Simulation summary

AlY2 (Pnma), (010) face, 10.1 Å film | PET-OMat-S (machine-learned potential) | surface energy per unit area: 1.01 J/m²
Cd2SnCaO4 (Pmm2) | DFT (PBEsol) | heat of formation: -1.54 eV per atom
ordered Pt2Al1.5In1.5 (Cm) | DFT (r2SCAN) | average distance from In to its 6 nearest neighbors: 2.803 angstrom | average distance from Al to its 6 nearest neighbors: 2.668 angstrom
Pb5SSe2Te2 (C2/m), (010) surface, 4.4 Å film | DFT (PBEsol) | calculated direct band gap: 1.355 eV
Al7La6 (R-3m) | SOGGA (remark: doubtful: it includes the strain energy of another functional's geometry) | heat of formation: -0.38 eV per atom
rhombohedral barium cyanamide, B-on-C substitution, 1 in 12 | DFT (r2SCAN) | substitution energy: 1.03 eV
ordered PbSe0.75Te0.25 (I4/mmm), neutral Pb-on-Se antisite (site 2 of 2), 40-atom cell | DFT (r2SCAN) | mean outward displacement of first-shell atoms from the defect site: 0.072 angstrom | displacement d_max of the most displaced host atom: 0.111 angstrom
RuAgO3 (Pmmm), neutral Ag vacancy, 30-atom cell | hybrid DFT (HSE06) | DOS near E_F (about ±0.4 eV): 0.262 states/eV per atom
AuPd3Mg4 (R-3m) | GAM | DOS near E_F (about ±0.4 eV): 0.366 states/eV per atom
PtSnTi2Se8 (C2/m), 2D sheet, 2 layers | EV93 | conduction band minimum below the vacuum level: 4.88 eV
CsIF6 (R-3), (11-20) surface, 8.1 Å film | HLE16 | IP: 10.07 eV
ZnV4GeC2 (P-6m2) | PBEsol+DMFT | highest long-lived on-site d-electron moment in the paramagnetic (PM) phase: 0.177 Bohr magnetons | largest instantaneous d-electron local moment: 1.829 Bohr magnetons
GaAlGe, (110) film, about 11 Å thick (on the ordered crystal's own axes), with In for the outermost Al | MS0 | calculated band gap E_g: 0.00 eV
Al2SiTe (I-42d), (110) surface, 10.5 Å film | DFT (LDA) (remark: doubtful: it includes the strain energy of another functional's geometry) | surface energy per unit area: 0.78 J/m²
CaCu3O4 (Cmmm), Sc substituting for Ca, 1 in 4 | DFT (PBEsol) | unit-cell parameter a: 5.395 angstrom | b: 10.73 angstrom | c-axis length: 3.180 angstrom | mean dopant–neighbour distance over the 8 closest atoms: 2.308 angstrom | change in average atomic volume: -3.189 %
PdRb2Cl4F2 (C2/m) | PBEsol+DMFT | highest long-lived on-site d-electron moment in the paramagnetic (PM) phase: 0.000 Bohr magnetons | largest instantaneous d-electron local moment: 1.077 Bohr magnetons
PtNi2Cu3 (P3m1), (11-20) surface, 3.9 Å film | DFT (r2SCAN) | magnetic moment: 0.33 Bohr magnetons per atom
Al3InBAs5 (R3m), (11-20) face, 5.9 Å film | TASK | conduction band minimum below the vacuum level: 4.18 eV
Li2RbSbBr6 (R-3), Sn-on-Sb substitution, 1 in 4 | MACE-MPA-0 (machine-learned potential) | substitution energy: -0.15 eV
In5Rh (I4/mcm), Pb-on-In substitution (10-fold site), 1 in 20 | DFT (PBEsol) (remark: doubtful) | DOS near E_F (about ±0.4 eV): 0.386 states/eV per atom
GaPd2CaGe (P4/nmm), (100) face, 8.3 Å film | r²SCAN+rVV10+SOC | DOS near E_F (about ±0.2 eV): 0.521 states/eV per atom
ScGeSb3Te7 (P3m1), Zn substituting for Sb (site 3 of 3), 1 in 9 | rVV10 (remark: doubtful: the moment doesn't fit the electron count, so bands are partly filled on this k-mesh) | total spin magnetic moment of the cell: 0.664 Bohr magnetons | largest atomic spin magnetic moment: 0.103 Bohr magnetons
AlCo2Mn (Fm-3m), Fe-on-Co substitution, 1 in 16 | DFT (PBEsol) (remark: doubtful) | unit-cell parameter a: 5.625 angstrom | mean dopant–neighbour distance over the 8 closest atoms: 2.443 angstrom | change in average atomic volume: 0.021 %
MAX-phase AlTi2N, Ta-on-Al substitution, 1 in 8 | DFT (r2SCAN) | DOS near E_F (about ±0.4 eV): 0.486 states/eV per atom